Compound & Space group & Case & Functional & Remark & Result \\
\hline
bixbyite In2O3 & Ia-3 & interstitial O next to interstitial O, charge 0, atom: O with 1 O at 1.49 Å and 3 In at 2.13 to 2.22 Å, bonded to the defect's own O & r2SCAN ΔSCF & such values missed their lab check & core-level O 1s binding-energy shift (relative to the perfect crystal) 2.16 eV; initial-state part of the O 1s shift (relative to the perfect crystal) 1.78 eV; final-state (screening) part of the O 1s shift (relative to the perfect crystal) 0.38 eV \\
model 2 of the SiO₂/Si(110) interface & - & O atom (bonded to 3 Si at 1.77 to 1.91 Å; 1.8 Å from the defect's centre; 3.1 Å into the amorphous SiO2 from the interface) at a Si dangling bond (backed by three O) (charge +1; 3.2 Å into the amorphous SiO2 from the interface) in a stack & HSE06 ΔSCF & atoms' shifts narrowly missed their lab check; one small model of the interface & core-level O 1s binding-energy shift (relative to the mean line inside the amorphous SiO2 without the defect) 2.32 eV \\